Computed values

Compound & Symmetry & Case & Method & Remark & Result & experimental value \\
\hline
GeSiS & P222₁, #17 & - & r2SCAN+rVV10 & - & theoretical band gap 1.24 eV & - \\
Nb2V5Cu3 & P-3m1 & - & r2SCAN meta-GGA & - & density 7.48 g/cm³; energy above competing phases 71 meV/atom; cohesive energy 4.76 eV/atom; states at Fermi level 0.73 per eV per atom & - \\
NaCrP₂S₆ & Fdd2, #43 & - & r2SCAN meta-GGA & - & volume 23.7 Å³ per atom & - \\
ScNi₂Si₂ & I4/mmm, #139 & - & r2SCAN meta-GGA & - & energy of formation -0.81 eV per atom & - \\
Mn₂Fe₅GaN₈ & Cmm2, #35 & - & r2SCAN meta-GGA & - & largest atomic moment 3.27 μB; magnetisation 0.20 T; size of the spin polarisation at Fermi level 96 % & - \\
MnIr₂O₅ & Pmn2₁, #31 & - & r2SCAN+U & - & energy of formation -1.25 eV per atom & - \\
Sr₃VO₅ & P4/nbm, #125 & - & r2SCAN+U & - & energy of formation -3.00 eV per atom & - \\
TlInO4H2 & R-3m & (0001) surface & r2SCAN+rVV10 & - & surface energy 0.55 J/m² & - \\
Li4MgMnN4 & Pmmn & - & r2SCANh & - & theoretical least direct gap 1.08 eV; density 2.69 g/cm³; energy above competing phases 102 meV/atom & - \\
Cs₂Ca₉S₉BrCl & P4/mmm, #123 & - & r2SCAN meta-GGA & - & net moment 0.00 μB per atom & - \\
CsMn₄AsS₃ & Cmcm, #63 & - & HSE06 hybrid DFT & - & theoretical least direct gap 2.70 eV; density 3.21 g/cm³; energy above competing phases 7 meV/atom & - \\
Au2CmBr5 & Pmmn & - & r2SCAN+rVV10 & - & largest atomic moment 6.73 μB; magnetisation 0.00 T; lead of parallel spins over the best other order -4 meV per magnetic atom & - \\
Ca₃CrO₄ & Pmmm, #47 & - & r2SCAN meta-GGA & - & theoretical band gap 1.02 eV & - \\
NiNb₂O₆ & P4₂/mnm, #136 & - & G₀W₀@HSE06 & - & least direct gap within one spin by G0W0 from HSE06 3.84 eV; splitting of the conduction edge between the spins by G0W0 from HSE06 0.00 eV; band gap by G0W0 from HSE06 3.81 eV; splitting of the valence edge between the spins by G0W0 from HSE06 0.00 eV & NiNb2O6 (columbite-type orthorhombic, Pbcn): band gap = 2.2 eV \\
ScTaO3S & P-1 & - & r2SCAN+rVV10 & - & energy of formation -2.97 eV per atom & - \\
Ag₂TaSbO₆ & Imma, #74 & - & r2SCAN meta-GGA & - & density 7.34 g/cm³; energy above competing phases 25 meV/atom; cohesive energy 4.99 eV/atom & - \\
ZnScNb₂N₅ & P2/m, #10 & - & r2SCAN meta-GGA & - & density 5.31 g/cm³; energy above competing phases 53 meV/atom; cohesive energy 5.85 eV/atom & - \\
Fe9Ni2Ir5 & P4/mmm & (221) surface & r2SCAN meta-GGA & - & surface energy 2.18 J/m² & - \\
LiTl2CuSiTe4 & Ima2 & no spin & r2SCAN+rVV10 & - & density 6.40 g/cm³; cohesive energy 3.14 eV/atom & - \\
wurtzite AlN & P63mc & - & QSGW with the vertex & - & band gap by QSGW with the vertex 6.59 eV; least direct gap by QSGW with the vertex 6.59 eV & band gap = 6.2 eV (wurtzite, 298 K), band gap = 6.0 eV (hexagonal) \\
Cu3InO6 & Cm & - & r2SCAN meta-GGA & the magnetic order is undecided & largest atomic moment 0.59 μB; magnetisation 0.13 T; size of the spin polarisation at Fermi level 10 %; lead of parallel spins over the best other order -8 meV per magnetic atom & - \\
Sr₃Sc₂O₆ & Cmce, #64 & - & HSE06 hybrid DFT & - & net moment 0.00 μB per atom & - \\
VCoPd & I4mm & - & r2SCAN meta-GGA & - & largest atomic moment 1.63 μB; magnetisation 0.16 T; size of the spin polarisation at Fermi level 22 % & - \\
Cu3CdSbS5 & C2221 & - & r2SCAN+rVV10 & - & volume 20.3 Å³ per atom & - \\
Bi₂IrVTe₆ & P-1, #2 & - & r2SCAN+rVV10 & - & density 7.80 g/cm³; energy above competing phases 75 meV/atom; cohesive energy 3.56 eV/atom; states at Fermi level 0.26 per eV per atom & - \\
K8Ag2MoS8 & Cc & - & r2SCAN meta-GGA & - & net moment 0.00 μB per atom & - \\
Fe₂O₃ & Imma, #74 & - & HSE06 hybrid DFT & - & largest atomic moment 4.01 μB; magnetisation 0.53 T; lead of parallel spins over the best other order -269 meV per magnetic atom & Fe2O3 (maghemite (γ)): saturation magnetisation = 0.528 T; Fe2O3 (α, R-3c): ordered moment = 4.9 μB (for Fe) \\
Ti2MnAl & F-43m & - & r2SCAN meta-GGA & - & bulk modulus 104 GPa & - \\
Zn2MoSiN4 & P63/mmc & - & r2SCAN meta-GGA & - & energy of formation -0.42 eV per atom & - \\
MnNi₂Bi & Pmna, #53 & - & r2SCAN+rVV10 & - & volume 17.8 Å³ per atom & - \\
SrAg₂F₄ & I4/mmm, #139 & - & r2SCAN+rVV10 & - & energy of formation -2.48 eV per atom & - \\
Fe₂NbSb & P-4m2, #115 & - & r2SCAN+rVV10 & - & energy of formation -0.13 eV per atom & - \\